| Compound | Symmetry | Case | lab value | Theory | Remark | E_form [eV/atom] |
|---|---|---|---|---|---|---|
| Cu2TiP2 | P-3m1 | - | - | WC | - | -0.5 |
| SrRuP | P4/nmm | - | - | r²SCAN | - | -1.0 |
| SrIr2Zn | R-3m | - | - | GGA-PBEsol | - | -0.2 |
| Li6AsP | P-6m2 | 1 + 1 superlattice | - | r²SCAN | - | -0.8 |
| NiCu2Zn | P4/mmm | - | - | RPA@r²SCAN | - | -0.1 |
| copper(I) cyanide | P6mm | - | CuCN (phase not stated): formation enthalpy = 96.2 kJ/mol (298 K) | PBEsol+D3(BJ) | - | 0.5 |
| Ru2AlGa | P4/mmm | - | - | RPA@r²SCAN | - | -0.5 |
| Hf2Sn | I4/mcm | - | - | PET-OMat-S (machine-learned potential) | - | -0.3 |
| CoCuW2P4 | P-3m1 | - | - | SevenNet-0 (machine-learned potential) | - | -0.4 |
| Sr2RuGa | R3m | - | - | SevenNet-l3i5 (machine-learned potential) | - | -0.3 |
| PtCu2 | C2/m | - | - | r²SCAN | - | -0.2 |
| Al4N3Sb | Pmm2 | - | - | LDA | - | -1.0 |
| Ir2NiAgAl4 | Cmmm | - | - | r²SCAN | - | -0.7 |
| Ni4LiSb | C2/m | - | - | LDA | - | -0.1 |
| In3Ga2AlP2As4 | P1 | - | - | r²SCAN | - | -0.4 |
| MgAgCu2 | P4/mmm | - | - | PET-OMat-S (machine-learned potential) | - | -0.1 |
| Sc2IrNi3 | R-3m | - | - | GGA-PBEsol | - | -0.6 |
| Li2ScGaS4 | I-4 | - | - | r²SCAN+D3(BJ)-ATM | - | -1.6 |
| Zr3TiC | Pm-3m | - | - | WC | - | -0.3 |
| WMo2Ni | I4/mmm | - | - | GGA-PBEsol | - | 0.2 |
| VGeSb | I4mm | - | - | RPA@r²SCAN | - | 0.0 |
| RhAg2CuAl4 | P3m1 | - | - | MS2 | doubtful: it includes the strain energy of another functional's geometry | -0.3 |
| ScV2Al4 | I4/mmm | - | - | SevenNet-0 (machine-learned potential) | - | -0.3 |
| TaHf2S2Se4 | P3m1 | - | - | vdW-DF3-opt1 | - | -1.3 |